DFT results

According to PBEsol, KHSe3 [P-1] has a calculated band gap of 0.71 eV.
According to HSE06, CdMgSeTe [Cc, no. 9] has a calculated band gap of 2.29 eV.
According to WC, the (110) surface of Ca2AgIn [Pmma] (9.1 Å film) has a calculated band gap of 0.00 eV.
According to HSE06, a (11-20) slab of CsRbSe4Y2 [P-6m2, no. 187] (10.4 Å thick film) has a calculated band gap of 2.71 eV.
At the r2SCAN level, a sheet of Ge8Se3STe4 shows a calculated band gap of 0.65 eV.
At the LDA level, K4P2Zn [R-3m, no. 166] shows a calculated band gap of 0.68 eV.
At the PBEsol level, Ba5Se2S2Te [Immm] shows a calculated band gap of 1.61 eV.
According to HISS, a (001) slab of PoY [Fm-3m, no. 225] (9.4 Å thick film) has a calculated band gap of 0.00 eV.
According to HSE06, the (010) surface of CuGe2As3 [Imm2] (5.9 Å film) has a calculated band gap of 0.00 eV.
According to HSE06, a (110)-oriented film of AgAuSc (~7 Å thick, outermost Ag replaced by Cu) has a calculated band gap of 0.00 eV.
At the AM05 level, a (11-20) slab of lanthanum lutetium oxide [P3m1, no. 156] (7.5 Å thick film) shows a calculated band gap of 3.24 eV. As measured, bulk LaLuO3 (perovskite, Pnma) has an optical gap of 5.6 eV.
According to rev-vdW-DF2, a (100) slab of Pd2Sn2Y [P4/nmm, no. 129] (8.8 Å thick film) has a calculated band gap of 0.00 eV.
At the HISS level, a (100) slab of BeTe4Zn3 [I-42m, no. 121] (14.9 Å thick film) shows a calculated band gap of 2.00 eV.
At the r2SCAN level, the (010) surface of Pb5S2SeTe2 [Imm2] (12.4 Å film) shows a calculated band gap of 1.43 eV.
At the HSE06 level, a (11-20) slab of Cl4HNa5 [R-3m, no. 166] (5.8 Å thick film) shows a calculated band gap of 3.92 eV.
At the HISS level, a nanosheet of CaO3Sn2 [Pnma, no. 62] (2 layers thick) shows a calculated band gap of 2.74 eV.